Calculated properties

formula, system, theory, remark, result
amorphous In-Ga-Zn-O (In:Ga:Zn = 10:1:1), "O atom (bonded to 3 In and 1 Ga; 3.26 Å from the defect) at an O vacancy (charge +2; the missing O was bonded to 4 In; nearest metals In at 2.0 Å, In at 2.2 Å, In at 2.3 Å, In at 2.3 Å and Ga at 3.4 Å)", HSE06 on r2SCAN geometries, such values missed their lab check; a learned potential made the glass, C_Q(¹⁷O) -2.28 MHz
amorphous In-Ga oxide (In:Ga = 2:1), "O atom (bonded to 3 In and 1 Ga; 3.78 Å from the defect) at an O vacancy holding one H (charge -1; as H on metal; the missing O was bonded to 1 In and 2 Ga; nearest metals Ga at 1.8 Å, Ga at 2.0 Å, In at 2.4 Å, Ga at 2.8 Å and In at 3.1 Å)", HSE06 on r2SCAN geometries, "such values missed their lab check; a learned potential made the glass; it may ionize in a larger cell; metals trap two of the electrons, and in HSE06 such forms are almost never as stable as charge +1", C_Q(¹⁷O) -2.06 MHz
a-In-Ga-O (cation ratio In:Ga = 1:5), "O atom (bonded to 3 Ga; 3.42 Å from the defect) at interstitial H (charge +1; as a hydroxyl; nearest metals Ga at 2.5 Å, Ga at 2.6 Å, In at 2.8 Å, Ga at 2.8 Å and Ga at 2.8 Å)", r²SCAN, such values missed their lab check; a learned potential made the glass; includes a lasting rearrangement of the glass, C_Q(¹⁷O) 5.18 MHz; electric field gradient asymmetry parameter 0.34
"a-InGaZnO4 (low density, 5.24 g/cc)", "O atom (bonded to 2 In and 1 Zn; 2.34 Å from the defect) at an O vacancy with one H 4.2 Å away (charge -1; as H on metal; the missing O was bonded to 2 In and 1 Zn; the metals nearest to the vacant site are In at 1.6 Å, In at 1.8 Å, Zn at 2.2 Å, Zn at 2.6 Å and In at 3.4 Å)", HSE06 on r2SCAN geometries, "such values missed their lab check; a learned potential made the glass; metals trap two of the electrons, and in HSE06 such forms are almost never as stable as charge +1", C_Q(¹⁷O) 6.17 MHz